{"compound": "Ca2ScAgS4", "space_group": "No. 10", "method": "GLLB-SC", "calculated smallest direct gap [eV]": 2.568}
{"compound": "CdZrN2", "space_group": "No. 156", "method": "HSE06", "calculated smallest direct gap [eV]": 2.405, "hole mass (harmonic mean over directions) [m_e]": 0.454, "shear modulus (Hill average) [GPa]": 65.64, "Young's modulus (Hill average) [GPa]": 175.4, "elastic constant C11 [GPa]": 325.2, "elastic constant C12 [GPa]": 120.8}
{"compound": "Ge2H6O2S", "space_group": "No. 63", "method": "HSE06+D3", "calculated smallest direct gap [eV]": 4.346, "hole mass (harmonic mean over directions) [m_e]": 1.540}
{"compound": "alpha-boron", "space_group": "No. 166", "system": "+1.6% axial strain along [11-20] at fixed cross-section", "method": "vdW-DF-C09", "calculated smallest direct gap [eV]": 1.976, "expt.": "B (amorphous): smallest direct gap = 1.38 eV (film, from spectral dependence of imaginary permittivity, optical constants)"}
{"compound": "ScGa5B2N8", "space_group": "P3m1", "method": "r2SCAN", "calculated smallest direct gap [eV]": 2.517}
{"compound": "Mg2AgAlTe4", "space_group": "No. 121", "system": "under biaxial strain of -1.5% in the (100) plane", "method": "GW (G0W0@HSE06)", "calculated smallest direct gap [eV]": 3.186}
{"compound": "Ba3Sb2P4", "space_group": "No. 15", "method": "HSE06", "calculated smallest direct gap [eV]": 0.926}
{"compound": "pyrite-type GeN2", "method": "HSEsol", "calculated smallest direct gap [eV]": 4.337}
{"compound": "arsenic monoselenide", "space_group": "No. 14", "method": "HSE06+D3(BJ)", "calculated smallest direct gap [eV]": 2.169}
{"compound": "AsOFCl2", "space_group": "P21/c", "method": "N12-SX", "calculated smallest direct gap [eV]": 4.885}
{"compound": "Cs2CuAuCl6", "space_group": "No. 139", "method": "HSE06", "calculated smallest direct gap [eV]": 1.476, "hole mass (harmonic mean over directions) [m_e]": 0.587}
{"compound": "CsVCl6", "space_group": "No. 216", "method": "HSE06", "calculated smallest direct gap [eV]": 2.078}
{"compound": "RaAgSF", "space_group": "No. 129", "system": "under uniaxial strain of +1.5% in the [001] direction", "method": "HSE06", "calculated smallest direct gap [eV]": 2.256, "hole mass (harmonic mean over directions) [m_e]": 0.806, "energy relative to the unstrained cell [meV/atom]": 0.605, "uniaxial stress, positive in tension [GPa]": 0.640}
{"compound": "Al4As3Sb", "space_group": "No. 115", "method": "rSCAN", "calculated smallest direct gap [eV]": 1.377}
{"compound": "WMo2S2Se4", "space_group": "No. 8", "method": "HSE06+D3(BJ)", "calculated smallest direct gap [eV]": 1.861}
{"compound": "BaAgN", "space_group": "No. 15", "method": "HSE12s", "calculated smallest direct gap [eV]": 1.209}